Computed values

GGA-PBEsol predicts that CoTi in R-3m (remark: doubtful) has a density of electronic states g(E) within roughly 0.2 eV on either side of the Fermi level of 1.033 states/eV per atom.
PET-MAD-S 1.6 (machine-learned potential) predicts that orthorhombic Sc2Ta2GaAs in F222 (biaxially strained by +1.6% in the (010) plane) has a ΔE vs. the undeformed cell of 6.072 meV/atom and an average in-plane normal stress (+ tensile, − compressive) of 3.336 GPa.
SCAN gives rhombohedral PbAl2ZrO6 in R32 a volume per atom of 10.3 Å3/atom.
PBE+U gives rhombohedral Pb3VO4F3 in R3 a volume per atom of 20.9 Å3/atom.
AM05 gives L10 MnGa a density of electronic states g(E) within roughly 0.2 eV on either side of the Fermi level of 0.505 states/eV per atom, a Fermi velocity averaged over the Fermi surface of 4.923 10⁵ m/s, a spin polarization near E_F of -30.99 % and a maximum spin magnetic moment on a single atom of 2.530 μ_B.
GGA-PBE gives CuGaHfTiO6 in R3 (on the lattice of CuAlHfTiO6) a mean nearest-neighbor separation of 1.937 angstrom and a mean Ga-site bond distance (CN = 6) of 2.012 angstrom.
HSE gives monoclinic NiVBiO6 in Cc a calculated energy gap of 1.21 eV.
GGA-PBE predicts that Sn2ScTaO6 in Amm2 has a density ρ of 6.517 g/cm3, a mean nearest-neighbor separation of 2.010 angstrom, a unit-cell parameter a of 8.075 angstrom, a b lattice parameter of 5.889 angstrom, a lattice parameter c of 5.994 angstrom and a mean Sn-site bond distance (CN = 12) of 2.942 angstrom.
PET-OMat-S+D3(BJ) (machine-learned potential) gives trigonal Ga3Al3P5As in P3m1 (remark: without LO-TO splitting) an ω_max(Γ) of 467 cm⁻¹.
PET-OMat-S (machine-learned potential) predicts that tetragonal NaCuCl2 in P4/mmm has a bulk modulus B_0 of 38 GPa.
r²SCAN predicts that hexagonal cadmium(II) telluride (relaxed from Cmc2_1) has a Θ_D (elastic) of 158.6 K. Measurements on CdTe (zincblende, F-43m) find a Debye temperature of 160 K (calorimetric, low-temperature limit).
WC gives cubic IrAl2 in Fm-3m (remark: without LO-TO splitting) an ω_max(Γ) of 323 cm⁻¹.
r²SCAN predicts that tetragonal Ba2TiTaO6 in P4/mmm has a density of electronic states g(E) within roughly 0.2 eV on either side of the Fermi level of 0.227 states/eV per atom.
PBE+U gives monoclinic Mn4BiB3O10 in Cm a maximum spin magnetic moment on a single atom of 4.650 μ_B.
PBE+D3(BJ) predicts that SnPtS2Se2 in Pm (remark: doubtful: the gap is so narrow that the bands may be inverted) has a hole conductivity effective mass (directional harmonic mean) of 0.299 m0.
SCAN predicts that defect chalcopyrite mercury gallium sulfide in I-4 (-1% strain applied along the [001] axis) has an effective mass of electrons of 0.21 m0.
GGA-PBE predicts that monoclinic ordered RuGe0.5Si0.5 in P21 (-2.25% strain applied along the [010] axis) has a longest Ge–neighbour distance in the first coordination sphere of 3.060 angstrom and a mean transverse strain ε_trans of 0.842 %.
HSE06@PBE predicts that h-boron nitride has a calculated energy gap of 4.81 eV. As measured, BN (P63/mmc) has a band gap of 6.4 eV (hexagonal, approximate).
GGA-PBEsol predicts that rhombohedral SbGaAs2 in R3m has a volume per atom of 28.7 Å3/atom.
GGA-PBEsol gives rhombohedral ordered Mg0.5Hg0.5 in R-3m a density ρ of 8.685 g/cm3, a mean nearest-neighbor separation of 2.956 angstrom, a unit-cell parameter a of 3.323 angstrom and a mean Hg-site bond distance (CN = 12) of 3.139 angstrom.
GGA-PBE predicts that hexagonal ordered Ba0.5Sr0.5MnO3 in P-6m2 (spin-restricted) has a volume per atom of 13.0 Å3/atom.
MACE-MPA-0 (machine-learned potential) predicts that hexagonal ZrRu6Si6 in P6/mmm has a volume per atom of 14.4 Å3/atom.
optB88-vdW gives monoclinic ordered SnS0.5Se0.25Te0.25 in C2/m (biaxially strained by +0.5% in the (100) plane) a ΔE vs. the undeformed cell of 0.294 meV/atom and an average in-plane normal stress (+ tensile, − compressive) of 0.356 GPa.
PET-OMAD-S (machine-learned potential) predicts that Sc4InN5 in R-3m (+0.5% uniaxial strain along [11-20]) has a ΔE vs. the undeformed cell of 0.315 meV/atom and a uniaxial tensile stress (negative in compression) of 1.755 GPa.